Simulation summary

Crystal  Space group  Theory  Result
monoclinic Ba3 Eu2 Mo1 O9  C2/m  r2SCAN  number of electrons in occupied 5p states per Ba atom 5.9; normalized first moment of the occupied Ba 5p projected density of states about the VBM -12.37 eV; number of electrons in occupied 5d states per Eu atom 1.3; normalized first moment of the occupied Eu 5d projected density of states about the VBM -3.16 eV; number of electrons in occupied 4f states per Eu atom 6.2; normalized first moment of the occupied Eu 4f projected density of states about the VBM -1.20 eV
tetragonal Ni2 Si1 Zn1  P4/mmm  r2SCAN  number of electrons in occupied 3d states per Ni atom 9.0; occupied Ni 3d band centre relative to EF -2.55 eV; number of electrons in occupied 3d states per Zn atom 10; occupied Zn 3d band centre relative to EF -7.63 eV; number of electrons in occupied 3p states per Si atom 3.1; occupied Si 3p band centre relative to EF -5.69 eV
monoclinic Cu1 Te4 V2  Pm  r2SCAN  number of electrons in occupied 3d states per Cu atom 9.8; occupied Cu 3d band centre relative to EF -2.64 eV; number of electrons in occupied 3d states per V atom 3.8; occupied V 3d band centre relative to EF -1.44 eV; number of electrons in occupied 5s states per Te atom 1.8; occupied Te 5s band centre relative to EF -11.14 eV
tetragonal Ga1 La2 Rh3 Si4  P-4m2  r2SCAN  number of electrons in occupied 4s states per Ga atom 1.0; occupied Ga 4s band centre relative to EF -7.52 eV; number of electrons in occupied 4p states per Ga atom 2.2; occupied Ga 4p band centre relative to EF -4.27 eV; number of electrons in occupied 3p states per Si atom 2.7; occupied Si 3p band centre relative to EF -3.40 eV
CmMnPO  P4/nmm  r2SCAN  Cm 6d electron count per atom (filled states) 1.5; ε_6d − E_VBM (Cm, occupied states) -4.29 eV; Cm 5f electron count per atom (filled states) 7.1; ε_5f − E_VBM (Cm, occupied states) -2.62 eV; number of electrons in occupied 3d states per Mn atom 5.6; normalized first moment of the occupied Mn 3d projected density of states about the VBM -2.96 eV
cubic Fe4 Sb12 Sn1  Im-3  r2SCAN  number of electrons in occupied 3d states per Fe atom 6.9; occupied Fe 3d band centre relative to EF -2.00 eV; number of electrons in occupied 5s states per Sn atom 1.9; occupied Sn 5s band centre relative to EF -6.57 eV; number of electrons in occupied 5p states per Sn atom 2.0; occupied Sn 5p band centre relative to EF -3.72 eV
monoclinic Ca2 K3 O6 Pu1  C2/m  r²SCAN+U  number of electrons in occupied 3p states per K atom 6.0; normalized first moment of the occupied K 3p projected density of states about the VBM -12.83 eV; number of electrons in occupied 6d states per Pu atom 1.6; normalized first moment of the occupied Pu 6d projected density of states about the VBM -2.72 eV; number of electrons in occupied 5f states per Pu atom 4.6; normalized first moment of the occupied Pu 5f projected density of states about the VBM -1.45 eV
orthorhombic In13 Mg11  Cmmm  r2SCAN  number of electrons in occupied 5s states per In atom 1.4; occupied In 5s band centre relative to EF -5.38 eV; number of electrons in occupied 5p states per In atom 2.6; occupied In 5p band centre relative to EF -3.04 eV
LiAc2PdO6  P21/c  r2SCAN  number of electrons in occupied 2p states per O atom 4.8; occupied O 2p band centre relative to EF -2.01 eV
monoclinic Mo4 Nb5 Ta2  C2/m  r2SCAN  number of electrons in occupied 5d states per Ta atom 3.9; occupied Ta 5d band centre relative to EF -2.00 eV; number of electrons in occupied 4d states per Nb atom 4.2; occupied Nb 4d band centre relative to EF -1.89 eV; number of electrons in occupied 4d states per Mo atom 5.3; occupied Mo 4d band centre relative to EF -1.93 eV
trigonal La3 P1 S2  P-3m1  r²SCAN+rVV10  number of electrons in occupied 5d states per La atom 2.0; number of electrons in occupied 4f states per La atom 0.2; occupied La 4f band centre relative to EF -2.46 eV; number of electrons in occupied 3p states per P atom 3.8; occupied P 3p band centre relative to EF -2.58 eV; number of electrons in occupied 3p states per S atom 4.5
orthorhombic Ga5 La1 Ni2  Immm  r2SCAN  number of electrons in occupied 5d states per La atom 2.1; occupied La 5d band centre relative to EF -2.71 eV; number of electrons in occupied 4f states per La atom 0.2; occupied La 4f band centre relative to EF -1.59 eV; number of electrons in occupied 3d states per Ni atom 8.9; occupied Ni 3d band centre relative to EF -2.35 eV